Computed values

Zr at a Σ = 19 (116)[1-10] symmetric tilt GB in body-centred cubic Mo (substituting for Mo 2.1 Å from the boundary plane, one solute atom per 0.61 nm²) was studied in r²SCAN (remark: this method missed its lab check), where its segregation energy from substitutional solution in bulk molybdenum (negative when the solute is bound) equals -1.00 eV.